Relaxed structures from a DFT study of Si on Ga's site at the P core of the perfect 60° dislocation in GaP (F-43m)

They can include metastable forms and reference structures, such as a clean host or a free molecule. Learned potentials proposed many of the starting structures, and made any amorphous part.

The defect in the dipole's cell (Ga287P288Si, charge -1), relaxed in r2SCAN:
576
Lattice="18.2202 -18.9769 -0.8794 21.7806 18.9769 0.4988 0 0 15.4207" pbc="T T T"
P 23.871 -0.409 -0.197
Ga 26.032 0.459 -0.2
P 22.123 -3.562 0.006
Ga 17.618 -2.767 -0.011
Ga 24.345 -2.751 0.019
P 20.064 -6.719 0.146
Ga 22.284 -5.929 0.127
P 15.466 -3.605 0.071
P 19.855 -16.202 0.182
Ga 15.496 -15.419 0.237
Ga 22.131 -15.401 0.195
P 22.296 -13.033 0.215
Ga 24.572 -12.284 0.229
Ga 17.857 -12.247 0.243
P 17.9 -9.885 0.245
P 24.624 -9.886 0.209
Ga 20.116 -9.085 0.203
P 26.882 -6.644 0.192
Ga 15.629 -5.956 0.204
P 29.183 -3.285 0.173
P 10.636 -0.641 0.217
P 15.646 -13.058 0.299
Ga 26.877 -9.063 0.253
Ga 29.14 -5.736 0.251
Ga 13.513 -9.128 0.36
P 13.463 -6.795 0.36
Ga 11.175 -2.918 0.37
Ga 31.665 -2.646 0.428
P 11.318 -9.907 0.484
Ga 9.098 -6.127 0.583
P 32.399 -0.366 0.568
P 38.939 -0.416 0.601
Ga 34.653 0.406 0.601
P 6.879 -6.783 0.692
P 9.088 -3.829 0.698
Ga 4.979 -2.747 0.846
P 35.066 2.756 0.797
Ga 33.096 6.748 0.93
P 5.539 -0.428 1.04
Ga 7.872 0.321 1.046
Ga 1.21 0.427 0.988
Ga 30.857 3.759 1.011
P 30.879 6.073 1.041
P 8.494 2.639 1.106
Ga 28.662 9.875 1.128
Ga 10.921 3.337 1.244
P 10.881 5.784 1.219
Ga 26.488 6.821 1.223
P 13.133 9.092 1.236
P 26.45 9.147 1.225
P 28.739 2.907 1.309
P 24.335 5.939 1.329
Ga 13.13 6.671 1.29
P 19.874 9.08 1.335
Ga 15.393 9.881 1.302
Ga 22.091 9.884 1.314
P 22.145 12.249 1.334
P 15.457 12.268 1.296
Ga 17.728 13.038 1.341
Ga 24.358 13.071 1.299
P 15.626 2.734 1.424
Ga 24.485 3.578 1.418
P 17.695 5.916 1.369
Ga 19.917 6.712 1.37
P 17.937 15.405 1.388
P 24.534 15.43 1.371
Ga 20.219 16.22 1.403
P 13.855 -0.503 1.512
P 22.318 2.751 1.478
Ga 17.846 3.546 1.454
Ga 16.013 0.375 1.6
P 20.514 -0.423 1.684
Ga 22.688 0.4 1.679
P 27.201 -0.334 1.759
P 18.753 -3.571 1.938
Ga 20.944 -2.77 1.905
P 25.574 -3.512 1.985
Ga 14.342 -2.809 1.978
Ga 27.833 -2.622 2.027
Ga 18.781 -15.403 2.12
Ga 21.186 -12.24 2.145
P 21.238 -9.872 2.133
Ga 23.48 -9.09 2.129
P 16.739 -6.74 2.132
P 23.445 -6.712 2.069
Ga 18.93 -5.931 2.066
Ga 25.681 -5.886 2.097
P 16.545 -16.228 2.15
P 18.949 -13.039 2.162
Ga 14.585 -12.245 2.242
P 27.998 -9.908 2.201
Ga 16.8 -9.094 2.178
P 30.268 -6.603 2.212
P 14.607 -9.902 2.272
Ga 12.364 -6.026 2.299
Ga 32.563 -5.88 2.338
P 12.246 -3.701 2.28
Ga 10.218 -9.158 2.43
P 32.738 -3.505 2.375
Ga 35.082 -2.748 2.44
Ga 29.11 0.781 2.426
P 10.195 -6.846 2.484
P 35.642 -0.422 2.535
Ga 37.903 0.401 2.542
Ga 31.463 0.592 2.488
Ga 5.838 -5.973 2.645
P 5.928 -3.632 2.744
Ga 8.134 -2.969 2.674
Ga 34.074 3.626 2.752
P 34.169 5.963 2.831
P 2.224 -0.392 2.922
P 31.898 2.909 2.874
P 8.751 -0.702 2.991
Ga 4.506 0.418 2.962
P 5.011 2.757 2.993
Ga 7.358 3.483 3.031
P 7.466 5.877 3.049
Ga 29.783 6.832 2.983
P 29.768 9.147 3.033
P 27.572 6.13 3.146
Ga 9.75 6.641 3.125
Ga 12.01 9.944 3.143
P 12.174 2.622 3.209
Ga 27.652 3.825 3.155
P 14.305 5.894 3.24
P 16.521 9.082 3.241
P 23.182 9.091 3.235
Ga 25.373 9.915 3.173
P 25.407 12.259 3.211
Ga 12.622 0.255 3.336
P 25.588 2.781 3.339
Ga 14.415 3.506 3.311
P 21.038 5.92 3.303
Ga 16.548 6.701 3.283
Ga 23.234 6.731 3.257
Ga 18.762 9.87 3.261
P 18.826 12.241 3.27
Ga 21.066 13.046 3.27
P 21.267 15.41 3.326
Ga 23.51 16.246 3.314
P 19.001 2.75 3.406
Ga 21.195 3.556 3.389
P 17.183 -0.423 3.576
P 23.798 -0.416 3.646
Ga 19.365 0.393 3.579
Ga 25.958 0.413 3.606
Ga 17.614 -2.765 3.843
P 15.462 -3.601 3.925
P 22.113 -3.57 3.861
Ga 24.329 -2.749 3.866
P 19.854 -16.203 4.04
Ga 22.136 -15.404 4.041
P 20.06 -6.723 4.001
P 26.883 -6.637 4.047
Ga 22.28 -5.935 3.982
P 29.181 -3.264 4.022
Ga 15.491 -15.423 4.092
P 22.297 -13.033 4.071
Ga 17.855 -12.25 4.097
Ga 24.568 -12.269 4.089
P 17.899 -9.888 4.1
P 24.623 -9.876 4.069
Ga 20.114 -9.087 4.058
Ga 26.877 -9.055 4.11
Ga 15.628 -5.951 4.058
Ga 29.137 -5.715 4.108
P 10.652 -0.657 4.105
P 15.645 -13.061 4.154
Ga 13.515 -9.119 4.212
P 13.461 -6.786 4.212
Ga 11.182 -2.925 4.234
P 11.321 -9.892 4.335
Ga 31.669 -2.595 4.288
Ga 9.101 -6.132 4.442
P 6.88 -6.783 4.549
P 38.917 -0.417 4.475
P 32.345 -0.31 4.458
Ga 34.604 0.4 4.471
P 9.094 -3.84 4.558
P 35.065 2.747 4.648
Ga 4.979 -2.746 4.695
Ga 30.871 3.799 4.822
Ga 33.103 6.766 4.775
P 5.529 -0.427 4.889
Ga 7.869 0.308 4.899
Ga 1.184 0.427 4.856
P 30.885 6.105 4.879
Ga 29.065 0.836 5.013
P 8.49 2.637 4.96
Ga 28.661 9.876 4.984
P 28.684 3.126 5.087
Ga 10.912 3.334 5.094
P 10.881 5.784 5.072
Ga 13.129 6.672 5.144
Ga 26.482 6.831 5.096
P 13.134 9.093 5.09
P 26.448 9.154 5.094
Ga 24.476 3.584 5.24
P 17.696 5.915 5.224
P 24.331 5.945 5.184
Ga 19.917 6.711 5.224
P 19.875 9.079 5.191
Ga 15.393 9.884 5.159
Ga 22.092 9.883 5.17
P 22.146 12.248 5.189
P 15.455 12.271 5.156
Ga 17.725 13.04 5.199
Ga 24.358 13.07 5.154
P 24.535 15.428 5.226
P 15.622 2.733 5.278
P 22.313 2.753 5.334
Ga 17.843 3.544 5.309
P 17.927 15.407 5.251
Ga 20.209 16.218 5.264
P 13.852 -0.504 5.37
Ga 16.008 0.374 5.46
Ga 22.682 0.401 5.543
P 20.509 -0.422 5.55
P 27.133 -0.299 5.583
P 18.75 -3.571 5.793
P 25.573 -3.5 5.832
Ga 14.344 -2.807 5.835
Ga 20.941 -2.769 5.759
P 23.446 -6.708 5.926
Ga 18.928 -5.932 5.921
Ga 25.682 -5.877 5.948
Ga 27.82 -2.58 5.86
P 16.54 -16.229 6.007
Ga 18.776 -15.404 5.975
P 18.947 -13.039 6.018
Ga 21.185 -12.24 5.998
P 21.239 -9.871 5.988
Ga 16.796 -9.096 6.031
Ga 23.481 -9.088 5.989
P 16.737 -6.741 5.986
Ga 14.576 -12.25 6.093
P 14.602 -9.904 6.124
P 27.998 -9.907 6.055
P 30.268 -6.603 6.062
P 12.252 -3.708 6.141
Ga 12.365 -6.031 6.159
Ga 32.56 -5.87 6.196
P 32.724 -3.492 6.235
Ga 10.218 -9.16 6.287
P 10.195 -6.849 6.345
Ga 35.067 -2.745 6.302
Ga 31.147 0.651 6.316
P 35.607 -0.416 6.407
Ga 37.879 0.401 6.415
Ga 5.84 -5.972 6.499
Ga 8.141 -2.969 6.524
P 5.933 -3.63 6.595
Ga 34.048 3.613 6.585
P 31.859 2.904 6.697
P 34.158 5.954 6.676
P 2.219 -0.394 6.779
Ga 4.497 0.421 6.804
P 5.008 2.757 6.846
Ga 29.787 6.827 6.833
P 8.759 -0.701 6.856
Ga 7.356 3.485 6.876
P 7.465 5.878 6.904
P 29.768 9.143 6.889
Ga 27.63 3.805 7.013
P 27.578 6.117 7.019
Ga 9.749 6.641 6.976
Ga 12.009 9.944 6.996
Ga 25.372 9.922 7.036
P 12.171 2.618 7.06
P 14.304 5.893 7.094
Ga 16.547 6.7 7.138
Ga 23.231 6.732 7.113
P 16.521 9.081 7.096
P 23.183 9.091 7.093
Ga 18.763 9.869 7.117
P 18.827 12.24 7.125
P 25.408 12.263 7.07
Ga 21.066 13.043 7.126
Ga 12.613 0.25 7.194
P 25.559 2.815 7.196
Ga 14.412 3.504 7.165
Ga 21.194 3.558 7.244
P 21.036 5.921 7.16
P 21.267 15.408 7.182
Ga 23.508 16.243 7.167
P 19.001 2.749 7.262
P 17.181 -0.424 7.436
Ga 19.361 0.393 7.44
Ga 25.99 0.485 7.439
P 23.841 -0.399 7.509
P 22.119 -3.56 7.715
Ga 17.615 -2.766 7.7
Ga 24.338 -2.739 7.714
Ga 22.282 -5.927 7.836
P 15.463 -3.604 7.781
P 19.849 -16.203 7.896
Ga 15.479 -15.423 7.941
Ga 22.127 -15.403 7.888
P 22.294 -13.035 7.927
Ga 17.851 -12.249 7.95
P 24.623 -9.886 7.928
Ga 20.113 -9.085 7.913
P 20.062 -6.719 7.856
P 26.88 -6.642 7.899
Ga 15.628 -5.954 7.914
P 29.165 -3.276 7.865
P 15.638 -13.06 8.006
Ga 24.57 -12.284 7.95
P 17.898 -9.887 7.954
Ga 26.876 -9.063 7.965
Ga 29.133 -5.729 7.956
P 10.649 -0.658 7.994
Ga 13.515 -9.123 8.068
P 13.462 -6.79 8.071
Ga 11.189 -2.926 8.091
Ga 31.625 -2.597 8.143
P 11.321 -9.903 8.189
Ga 9.101 -6.13 8.301
P 38.923 -0.418 8.334
P 32.19 -0.269 8.259
Ga 34.514 0.418 8.309
P 6.881 -6.784 8.404
P 9.097 -3.834 8.415
Ga 4.979 -2.751 8.54
P 35.042 2.754 8.494
Ga 33.106 6.755 8.625
P 5.524 -0.428 8.734
Ga 7.841 0.32 8.733
Ga 1.197 0.427 8.718
Ga 30.897 3.789 8.653
P 30.885 6.094 8.733
P 8.486 2.635 8.809
Ga 28.664 9.874 8.841
P 28.727 3.041 8.901
Ga 10.914 3.334 8.943
P 10.88 5.782 8.925
P 13.133 9.091 8.944
P 24.331 5.953 9.046
Ga 13.129 6.67 8.997
Ga 26.486 6.831 8.956
P 19.875 9.078 9.047
P 26.451 9.154 8.955
Ga 15.392 9.883 9.013
Ga 22.092 9.882 9.027
P 22.148 12.246 9.045
P 15.455 12.272 9.008
Ga 24.36 13.068 9.012
P 15.624 2.73 9.132
Ga 24.465 3.597 9.111
P 17.696 5.914 9.08
Ga 19.917 6.71 9.082
Ga 17.727 13.04 9.054
P 17.929 15.406 9.104
P 24.536 15.427 9.08
Ga 20.211 16.217 9.119
P 13.853 -0.509 9.227
P 22.311 2.754 9.193
Ga 17.845 3.544 9.165
Ga 16.009 0.372 9.319
P 20.521 -0.42 9.406
P 27.152 -0.335 9.421
Ga 22.695 0.404 9.394
P 18.755 -3.57 9.649
Ga 20.946 -2.767 9.615
Ga 29.068 0.875 9.615
P 25.575 -3.505 9.687
Ga 14.348 -2.81 9.693
Ga 27.836 -2.638 9.728
Ga 18.77 -15.401 9.828
P 21.238 -9.87 9.843
Ga 23.48 -9.086 9.841
P 16.74 -6.74 9.841
P 23.447 -6.706 9.779
Ga 18.931 -5.93 9.776
Ga 25.685 -5.885 9.803
P 16.529 -16.227 9.857
P 18.943 -13.037 9.871
Ga 14.582 -12.246 9.949
Ga 21.181 -12.24 9.853
P 27.996 -9.917 9.911
Ga 16.799 -9.095 9.887
P 30.266 -6.608 9.914
P 14.605 -9.902 9.981
Ga 12.366 -6.033 10.017
Ga 32.559 -5.872 10.044
P 12.252 -3.707 10.002
Ga 10.221 -9.171 10.14
P 32.721 -3.486 10.076
P 10.199 -6.86 10.196
Ga 35.066 -2.743 10.151
P 35.569 -0.406 10.233
Ga 37.859 0.404 10.252
Ga 31.363 0.669 10.291
Ga 5.842 -5.979 10.356
P 5.933 -3.63 10.443
Ga 8.139 -2.979 10.382
Ga 34.079 3.629 10.448
P 34.163 5.964 10.536
P 2.251 -0.394 10.641
P 31.882 2.949 10.565
P 8.767 -0.671 10.728
Ga 4.532 0.428 10.658
P 4.995 2.761 10.699
Ga 7.337 3.447 10.724
Ga 29.798 6.818 10.691
P 29.769 9.134 10.745
P 7.467 5.848 10.77
Ga 9.747 6.627 10.832
P 12.178 2.618 10.908
Ga 27.659 3.764 10.862
P 14.304 5.891 10.948
P 27.597 6.079 10.861
P 16.521 9.079 10.948
Ga 12.008 9.936 10.85
Ga 25.376 9.914 10.899
P 25.409 12.259 10.928
P 25.574 2.805 11.047
Ga 14.423 3.505 11.02
P 21.038 5.921 11.018
Ga 16.548 6.699 10.992
Ga 23.233 6.733 10.976
P 23.183 9.092 10.951
Ga 18.763 9.869 10.971
P 18.829 12.238 10.978
Ga 21.069 13.043 10.98
P 21.275 15.408 11.035
Ga 23.517 16.246 11.021
Ga 12.63 0.258 11.052
P 19.004 2.75 11.12
Ga 21.197 3.558 11.106
P 17.191 -0.424 11.29
Ga 19.371 0.394 11.296
Ga 26.002 0.479 11.318
P 23.859 -0.409 11.361
P 15.468 -3.605 11.637
P 22.123 -3.561 11.571
Ga 17.62 -2.766 11.556
Ga 24.345 -2.751 11.577
P 19.848 -16.2 11.747
P 20.064 -6.719 11.711
Ga 22.285 -5.928 11.692
P 29.174 -3.288 11.733
Ga 15.488 -15.419 11.801
Ga 22.126 -15.4 11.752
P 22.293 -13.033 11.78
Ga 24.567 -12.279 11.799
Ga 17.853 -12.247 11.807
P 17.899 -9.885 11.81
P 24.622 -9.883 11.779
Ga 20.115 -9.085 11.768
Ga 26.876 -9.066 11.819
P 26.881 -6.645 11.755
Ga 15.631 -5.955 11.77
Ga 29.138 -5.743 11.815
P 15.641 -13.058 11.864
Ga 13.515 -9.127 11.924
P 13.464 -6.794 11.926
P 10.656 -0.647 11.852
P 11.321 -9.904 12.048
Ga 11.185 -2.932 11.954
Ga 31.643 -2.627 12.003
Ga 9.103 -6.149 12.148
P 38.927 -0.416 12.161
P 32.272 -0.309 12.189
Ga 34.577 0.419 12.186
P 6.88 -6.792 12.26
P 9.098 -3.852 12.26
Ga 5.01 -2.757 12.399
P 35.051 2.76 12.361
Ga 30.896 3.784 12.543
Ga 33.106 6.754 12.489
P 5.633 -0.393 12.599
Si 7.92 0.249 12.602
Ga 1.194 0.43 12.557
P 30.886 6.089 12.598
P 8.461 2.529 12.664
Ga 28.664 9.864 12.697
P 28.736 3.006 12.78
Ga 10.955 3.312 12.811
P 10.872 5.762 12.783
Ga 26.506 6.786 12.817
P 13.129 9.083 12.799
P 26.459 9.121 12.807
P 17.695 5.916 12.934
P 24.338 5.941 12.9
Ga 13.129 6.659 12.854
Ga 19.916 6.713 12.937
P 19.875 9.081 12.901
Ga 15.391 9.877 12.864
Ga 22.092 9.886 12.882
P 15.455 12.266 12.855
P 22.151 12.252 12.9
Ga 17.727 13.038 12.904
Ga 24.364 13.078 12.864
P 17.932 15.405 12.949
P 24.551 15.442 12.934
P 15.626 2.732 12.988
P 22.326 2.75 13.048
Ga 17.846 3.545 13.021
Ga 24.487 3.586 12.981
Ga 20.215 16.218 12.968
P 13.859 -0.508 13.078
Ga 16.015 0.373 13.169
P 20.534 -0.419 13.259
P 27.175 -0.338 13.297
Ga 22.715 0.401 13.258
P 18.758 -3.569 13.504
P 25.58 -3.508 13.549
Ga 14.349 -2.813 13.546
Ga 20.95 -2.767 13.472
P 23.448 -6.706 13.635
Ga 18.932 -5.93 13.632
Ga 27.844 -2.644 13.6
Ga 29.103 0.848 13.558
P 16.543 -16.225 13.713
Ga 18.779 -15.398 13.685
P 18.947 -13.035 13.727
Ga 21.185 -12.239 13.71
P 21.239 -9.869 13.698
Ga 16.8 -9.094 13.744
Ga 23.482 -9.086 13.696
P 16.741 -6.74 13.697
Ga 25.687 -5.887 13.661
Ga 14.583 -12.246 13.809
P 14.606 -9.902 13.838
P 27.996 -9.918 13.765
P 30.268 -6.613 13.773
Ga 12.366 -6.038 13.87
Ga 32.564 -5.889 13.896
P 12.255 -3.713 13.855
P 32.739 -3.513 13.928
Ga 10.218 -9.17 14
Ga 35.084 -2.752 14.003
P 10.196 -6.858 14.054
P 35.644 -0.422 14.079
Ga 37.905 0.404 14.097
Ga 5.835 -5.981 14.209
Ga 8.129 -3.002 14.217
Ga 31.408 0.665 14.184
P 5.921 -3.635 14.312
Ga 34.08 3.631 14.318
P 31.885 2.95 14.448
P 34.164 5.964 14.398
P 8.722 -0.707 14.518
P 2.256 -0.39 14.469
Ga 4.542 0.429 14.531
P 4.999 2.764 14.56
Ga 7.34 3.449 14.601
P 7.468 5.85 14.602
Ga 29.796 6.812 14.559
P 29.768 9.129 14.602
P 27.609 6.036 14.73
Ga 9.748 6.629 14.69
Ga 12.009 9.933 14.706
Ga 25.371 9.916 14.736
P 12.185 2.617 14.783
Ga 27.698 3.705 14.801
P 14.305 5.894 14.806
Ga 16.548 6.702 14.847
Ga 23.232 6.728 14.828
P 16.52 9.082 14.804
P 23.182 9.089 14.802
Ga 18.762 9.871 14.826
P 18.828 12.242 14.832
P 25.404 12.259 14.775
Ga 21.068 13.047 14.834
Ga 12.638 0.254 14.904
P 25.586 2.786 14.914
Ga 14.426 3.508 14.878
P 21.037 5.92 14.869
P 21.275 15.412 14.886
Ga 23.52 16.249 14.875
P 19.004 2.75 14.971
Ga 21.199 3.556 14.957
P 17.187 -0.424 15.139
Ga 19.367 0.394 15.143
